crystal  space group  case  functional  remark  result
Ba2 Hf2 Se3 Te3  #187  -  DFT-PBEsol  -  energy of formation -1.39 eV per atom
Ta3NbC4  Pm-3m  +2.4% biaxial strain in the (001) plane, other dimensions held  SevenNet-l3i5 (machine-learned potential)  -  lowest optical phonon at the zone centre (negative if imaginary) 41.85 cm⁻¹
tetragonal lead hafnium niobium oxide (Pb₂HfNbO₆)  P4/mmm, tetragonal  -  DFT (r2SCAN)  -  density 9.439 g/cm³; mean distance to the nearest neighbour 2.207 Å; lattice constant a 4.094 Å; lattice constant c 8.205 Å; mean distance from the Nb site to its 6 nearest neighbours 2.037 Å
TaSiCSn  Pmm2  -0.8% biaxial strain in the (001) plane  DFT-PBE  -  density of states within about 0.2 eV of the Fermi level 0.510 states/eV per atom; mean Fermi velocity 4.014 10⁵ m/s; mean in-plane stress, positive in tension -1.823 GPa
TaIrS4  Pmn21  +0.8% biaxial strain in the (001) plane  PBE+D3(BJ)  -  lattice constant a 3.489 Å; lattice constant b 11.32 Å; lattice constant c 11.42 Å; density 7.385 g/cm³; mean distance to the nearest neighbour 2.393 Å; shortest distance from S to its first shell of neighbours 2.343 Å
vanadium molybdenum sulfide VMo<sub>2</sub>S<sub>6</sub>  -  2D form, same cell size and shape as VSn<sub>2</sub>S<sub>6</sub>  revPBE  -  density of states within about 0.2 eV of the Fermi level 0.613 states/eV per atom; spin polarisation near the Fermi level 33.49 %; largest spin moment on one atom 1.211 μB
Zn2SeTe  R-3m  -  PW91  -  density of states within about 0.2 eV of the Fermi level 0.309 states/eV per atom; mean Fermi velocity 6.227 10⁵ m/s
Br1 I1 Mg1  #156  under uniaxial strain of +0.8% in the [11-20] direction  HSE06@PBE  -  theoretical smallest direct gap 4.164 eV
S1 Te1 Zn2  #160  +1.6% equibiaxial strain in (0001)  DFT-PBEsol  -  strain normal to the (0001) plane -0.963 %
TiSi2O6  C222  +1.5% biaxial strain in the (001) plane  DFT-PBE  doubtful  mean electron mass 3.20 electron masses
indium gallium sulfide InGaS<sub>2</sub>  -  2D form, same cell size and shape as InGaSe<sub>2</sub>  PBEsol+SOC  doubtful  ionization potential 6.19 eV
Au<sub>4</sub>AgPdSn<sub>2</sub> intermetallic  #160  -  DFT-PBEsol  -  density of states within about 0.2 eV of the Fermi level 0.304 states/eV per atom